Calculated properties

gaseous Mo(MeCp) (name: (methylcyclopentadienyl)molybdenum) was studied in PBE0-D3(BJ)//ωB97X-D3(BJ), where its ionisation energy (vertical) equals 5.96 eV and its adiabatic ionization energy (AIE) equals 5.57 eV.
Within PBE0-D3(BJ)//ωB97X-D3(BJ), the gas-phase dissociation GaH3(SMe2) → GaH2(SMe2) + H (remark: not checked against measurements) is found to have a BDE(0 K) of 3.35 eV.
the bond-breaking step that turns adsorbed AlHF into adsorbed AlF plus hydrogen adatom on Al/Co-terminated CoAl(110) was studied in rev-vdW-DF2, where its transition-state Al–H bond length for the bond being broken equals 2.24 Å, its transition-state imaginary-mode wavenumber with immobile slab atoms, sign dropped equals 310 cm-1 and its net Bader charge of the adsorbate at the transition state equals 0.57 e.
the gas-phase electron-impact dissociative ionization e + CHF2I → CHF2⁺ + I + 2e was studied in B2GP-PLYP-D3(BJ)//ωB97X-D3(BJ) (remark: this method's mean absolute error is over its lab check's limit), where its thermochemical threshold E_th(0 K) equals 10.84 eV.
A freestanding 0.31-nm-thick (010)-oriented thin film of rhodium silicide (Pnma, #62) (2 atomic layers, 300 K, current along [100]) was studied in RPBE on rescaled r²SCAN geometries (remark: not checked against measurements; very sensitive to the Fermi level), where its ballistic conductance per unit width for a Fermi level shift of -0.2 eV equals 2.52 G₀/nm, its ballistic conductance per unit width for a Fermi level shift of -0.1 eV equals 2.42 G₀/nm, its ballistic conductance per unit width for a Fermi level shift of +0.1 eV equals 1.57 G₀/nm and its ballistic conductance per unit width for a Fermi level shift of +0.2 eV equals 2.19 G₀/nm.
antipolar orthorhombic ZrO2 (Pbca) with 6.25 cat.% La, 6.25 cat.% Y and charge-compensating oxygen vacancies (3.12% of O sites) (stress-free, one quasi-random Zr28La2Y2O62 cell) was studied in r²SCAN+rVV10 (remark: not checked against measurements), where its shortest edge length of the pseudo-cubic unit cell equals 5.138 Å, its intermediate axis length of the pseudocubic unit cell equals 5.149 Å and its pseudocubic long-axis length equals 5.263 Å.
Within r²SCAN+rVV10, polar orthorhombic (Pca21) ZrO2 ((111) film at -2% biaxial strain, single domain, axis 1 the long one and 3 along the polarization as counted from fluorite) (remark: not checked against measurements) is found to have a stiffness coefficient C44 of 92 GPa, a stiffness coefficient C55 of 101 GPa and a stiffness coefficient C66 of 138 GPa.
Within HSE06 + one-dimensional multiphonon theory, Pt on Ga's site in beta-Ga2O3 (C2/m) (on the Ga site with 6 O neighbours at a mean 2.00 Å, net spin 1 μB at charge 0 and 0 μB at charge -1) (remark: a lower electronic state was found; the carrier changes its orbital on the way; such values missed their lab check badly, and real capture can be far faster) is found to have an electron trapping cross-section at 300 K, direct multiphonon mechanism, trap charge 0 before capture of 3.8e-20 cm², an electron trapping cross-section at 150 K, direct multiphonon mechanism, trap charge 0 before capture of 1.9e-23 cm², an electron trapping cross-section at 450 K, direct multiphonon mechanism, trap charge 0 before capture of 1e-18 cm², a direct multiphonon rate coefficient for electron capture at T = 300 K into the defect with initial charge q = 0 of 8.6e-13 cm³/s and an activation energy of the electron capture cross-section near 300 K, charge state 0 of 0.24 eV.
Within hybrid DFT (HSE06), Co_Cd in wurtzite cadmium selenide (remark: this method missed its lab check) is found to have a sole stable charge state of 0.00 e.
Within DLPNO-CCSD(T)/CBS//B3LYP-D4 plus ωB97M-V/SMD solvation, hydrolysis of the Ge–Si bond in the SiGe cluster model GeH(SiH3)(OH)-SiH3 by H2O in aqueous solution (3 further explicit waters, in pure water, an alternative to the lowest path found, direct path with no adduct) (remark: this method missed its lab check; rough, as a constrained structure stands in for a saddle; ωB97M-V's barriers for Ge and SiGe are far above those from measured etch rates) is found to have a largest free energy barrier at 25 °C measured from the reactants or any preceding minimum of 183.9 kJ mol⁻¹.
Within rev-vdW-DF2, the reaction MeCpH* → (MeCp)* + H* on Ru(0001) (MeCpH: 1-methylcyclopentadiene) (remark: not checked against measurements) is found to have a reaction energy E_rxn, non-interacting separate adsorbates of -0.69 eV.
Cu_C in cubic diamond (carbon) (in its lowest form at each charge) was studied in DD-r²SCAN, where its transition level ε(2−/−) measured from the VBM equals 4.20 eV, its ∂(ε(-1/-2) − E_VBM)/∂P equals 3 meV/GPa and its shift per unit pressure of the (-1/-2) trap depth measured from the conduction band edge, E_C − E_T equals 2 meV/GPa.
pentavanadium trisilicide (I4/mcm, #140) (r2SCAN structure) was studied in DFT-PBEsol, where its average carrier speed at the Fermi level equals 1.99 ×10⁵ m/s.
a two-quintuple-layer α-In2Se3 slab with stacking sequence AcBbA-BcCaB and both tetrahedral sides adjoining the van der Waals gap (sites lettered from the bottom, anions in capitals, doped by two symmetric gates, carriers at 300 K, atoms held fixed, steps are vacuum above minus below, each extrapolated to the plane midway between the outermost atoms) was studied in DFT (LDA) (remark: the same calculation in r2SCAN+rVV10 missed its lab check), where its electrostatic potential difference across the stack at an electron concentration of 3×10¹³ cm⁻² equals -23.5 mV.
gaseous ZrCpMe (name: (cyclopentadienyl)(methyl)zirconium) was studied in PBE0-D3(BJ)//ωB97X-D3(BJ) (remark: the singlet is spin-contaminated, so the true gap is probably about twice this), where its electronic energy difference (singlet minus triplet) equals 0.15 eV.
Within HSE06 on r²SCAN geometries, an In atom (neighbours O at 2.04, 2.12, 2.13, 2.20 and 2.31 Å; nearest metal Zn at 3.18 Å; 4.33 Å from the defect) at interstitial H (charge 0; as H on metal; nearest metals Zn at 1.7 Å, Zn at 2.0 Å, In at 3.1 Å, Ga at 3.1 Å and Zn at 3.3 Å) in amorphous 2:1:2 indium-gallium-zinc oxide (remark: a learned potential made the glass; the structure isn't a minimum in HSE06; this form is never the stable one in HSE06) is found to have an atomic s spin population ρ_s in the PAW sphere of -0.002 electrons, a p component of the local spin magnetization in the PAW sphere of 0.000 electrons and a n_d↑ − n_d↓ in the atom's PAW sphere of 0.002 electrons.
Mo_Hf in m-hafnium oxide (net spin 1 μB at charge +1 and 2 μB at charge 0) was studied in DD-r²SCAN (remark: the host also self-traps holes; from an extrapolated curve; such barriers missed their lab check, and real ones can be far lower), where its hole capture barrier E_b (classical, CCD, initial charge state q = 0) equals 1.06 eV.
OsZrGe (P-62m, #189) (r2SCAN structure) was studied in hybrid DFT (HSE06), where its resistivity–mean free path product for transport along a, constant-λ approximation equals 38.4 ×10⁻¹⁶ Ω m², its ρλ along the c axis at constant λ equals 7.56 ×10⁻¹⁶ Ω m² and its ρ_0λ from the directionally averaged conductivity in the constant-mean-free-path approximation equals 16.3 ×10⁻¹⁶ Ω m².
A Zn atom (bonded to 4 O; 3.47 Å from the defect) at an O vacancy (charge 0; the missing O was bonded to 1 Ga and 2 Zn; nearest metals Zn at 1.4 Å, Zn at 1.6 Å, Ga at 1.6 Å, Zn at 3.5 Å and Ga at 3.6 Å) in low-density amorphous structure of InGaZnO4 at 5.24 grams per cubic centimetre was studied in HSE06 on r²SCAN geometries (remark: such values missed their lab check; a learned potential made the glass), where its ⁶⁷Zn C_Q equals -18.9 MHz.
Within PBEsol ΔSCF on HSE06 geometries, a Ge atom (bonded to 4 Ge at 2.39 to 2.43 Å; 2.0 Å into the Ge from the interface) in a stack of GeO2/Ge(111) (remark: atoms' shifts narrowly missed their lab check; one small model of the interface) is found to have a Ge 2p core-level shift with respect to the mean binding energy in the germanium interior of -0.26 eV, a Ge 2p binding energy shift without final-state screening, measured from the average line inside the germanium of -0.29 eV and a final-state contribution to the Ge 2p core-level shift relative to the mean line inside the germanium of 0.03 eV.
Within HSE06-D3(BJ)//r²SCAN+rVV10, the reaction O-H* + Ru(EtCp)2 → O-Ru(EtCp)* + EtCpH (Ru(EtCp)2 = bis(ethylcyclopentadienyl)ruthenium) at a full inhibitor layer of 1,2,4-triazole (bound by triazole + OH* → C2H2N3* + H2O; 3.4 per nm²) on amorphous SiO2 with 4.1 OH per nm² (1.45 nm² cell) (remark: not checked against measurements; from a constrained structure, not a true saddle; one patch of a glass that a learned potential made; the slab has a lower form) is found to have a saddle-point energy relative to the isolated reactants of 5.54 eV and an energy barrier with respect to the adsorbed state of 6.37 eV.
Within ωB97M-V/C-PCM//B3LYP-D4, Si-C bond breaking in the Si(OH)2F-CH2SiH3 model cluster for SiC or SiCO (etch species: OH⁻, solvent: water) (3 further explicit waters, etchant at 1 mol/L, associative path) (remark: this method missed its lab check; the change with temperature is unreliable) is found to have a log10 of the pseudo-first-order Eyring rate constant per bond in s⁻¹ at 80 °C and 1 mol/L etchant of -3.4.
Interstitial Cl at the 30° Shockley partial in Ge (Fd-3m) (Burgers vector 1/6⟨112⟩, line along ⟨110⟩, glide plane (111), core structure: glide set, with its core atoms paired along the line, one defect per 16.1 Å of line) was studied in DFT (r2SCAN), where its d_min(Cl–X) in bulk, X = any neighboring atom, charge state +1 equals 2.27 Å and its q_Löwdin(Cl), bulk, defect charge +1 equals -0.06 e.
The reaction RuO4 → RuO4 (which only trades O with the surface, and is left with no bond to it) on a-WO3 surface (4.1 OH nm⁻²) representing the native oxide of tungsten (1.46 nm² cell) was studied in optB88-vdW//r²SCAN+rVV10 (remark: not checked against measurements; a product has no bond to the surface, and might desorb; one patch of a glass that a learned potential made), where its reaction energy before product desorption, relative to the separated reactants equals -0.57 eV.
Within DFT (r2SCAN), a Ga atom (with a share of the trapped electrons; neighbours O at 1.92, 1.93, 2.00 and 2.15 Å; nearest metal Ga at 2.44 Å; 1.85 Å from the defect) at an O vacancy (charge 0; the missing O was bonded to 3 Ga; nearest metals Ga at 1.5 Å, Ga at 1.8 Å, Ga at 2.1 Å, Ga at 3.2 Å and Ga at 3.5 Å) in amorphous In-Ga oxide (In:Ga = 1:5) (remark: a learned potential made the glass) is found to have a s-electron gain inside the atomic sphere vs. the same atom with no defect of 0.11.
Within r²SCAN+rVV10, the reaction Si-C + NH3 → Si-NH2 + H-C of one molecule with one Si-C bond in a-SiCN:H with 21 at.% H (modeled as Si46N32C26H28) (at one 1.91 Å bond picked for a low product, with the attacked Si bonded to 2 N and 2 C, and the leaving C to 1 H and 3 Si at angles of 84°, 114° and 122° to the bond, at the transition state) (remark: the glass is a bond-switching model) is found to have a magnitude of the imaginary frequency with all other glass atoms fixed of 202 cm-1, an interatomic distance from the attacked Si center to the leaving-group C of 2.59 Å, a d(Si–N) between the attacked atom and the N from the molecule of 1.92 Å, a separation between the incoming molecule's N and the transferred H of 1.02 Å and a r(leaving C···transferred H) of 1.99 Å.
Within ωB97M-V/SMD//B3LYP-D4, hydrolysis of the Si–O bond in the SiO2 cluster model Si(OH)F2-OSi(OH)3 by H2O in aqueous solution (3 further explicit waters, in pure water, associative path) (remark: this method missed its lab check) is found to have an in vacuo electronic energy contribution to the free energy of activation at 25 °C of 61.2 kJ mol⁻¹, a solvation contribution to the Gibbs free energy of activation (implicit solvent, 25 °C) of -30.0 kJ mol⁻¹, a zero-point energy contribution to the Gibbs free energy of activation at 25 °C of -1.6 kJ mol⁻¹, a thermal correction to ΔH‡ at 25 °C (ZPE not included) of -5.7 kJ mol⁻¹ and an entropic barrier −TΔS‡ at 25 °C of 13.5 kJ mol⁻¹.
Within rev-vdW-DF2, the splitting of surface-bound SiO into adsorbed oxygen and silicon atoms on Mo(110) (remark: not checked against measurements) is found to have a reaction energy E_rxn, non-interacting separate adsorbates of -0.95 eV.
Cu_Hf in HZO (Pc, #7) (polar orthorhombic phase, Hf and Zr in alternate (001) planes, charge 0, spin 3/2, about C1 symmetry, nucleus: Zr with 7 O at 2.03 to 2.29 Å, 3.62 Å from the atom with the most spin) was studied in r²SCAN on HSE06 geometries (remark: a lower, rearranged state exists), where its Voronoi spin population of the atom equals 0.005 electrons.
Within ωB97X-D3(BJ), gaseous W(CO)5(CNMe)⁺ (doublet, cation of: pentacarbonyl(methyl isocyanide)tungsten) is found to have a stockholder (Hirshfeld) charge on W of 0.15 e, a minimum Hirshfeld charge on a single CO ligand of 0.10 e, a most positive Hirshfeld charge on a single CO ligand of 0.12 e, a Hirshfeld charge on the methyl isocyanide ligand of 0.33 e, a Hirshfeld spin population ρ_spin(W) of 0.63 and a lowest CO ligand spin population (Hirshfeld) of 0.05.
Within HISS, an O vacancy with two H inside, in amorphous InGaZnO (cation ratio In:Ga:Zn = 3:2:1) (mean over sites) (remark: a learned potential made the glass; not checked against measurements) is found to have an insertion energy per H into the vacancy from H2 gas, empty charge state 0, filled charge state 0, E_F = CBM (negative means favourable) of 0.02 eV and an insertion energy per H into the vacancy from H2 gas, empty charge state +2, filled charge state 0, E_F = CBM (negative means favourable) of -0.20 eV.
Within LAK on r²SCAN geometries, an O atom (bonded to 3 Ga; to 2 Ga and 1 Zn without the defect; 3.73 Å from the defect) at an O vacancy holding one H (charge +1; as H on metal; the missing O was bonded to 3 Ga; nearest metals Ga at 1.9 Å, Ga at 2.3 Å, Ga at 2.3 Å, Zn at 2.5 Å and Ga at 3.4 Å) in amorphous 1:2:1 indium-gallium-zinc oxide (remark: such values missed their lab check; a learned potential made the glass; the sign means little, as η is near 1) is found to have a NQCC C_Q for ¹⁷O of -3.42 MHz.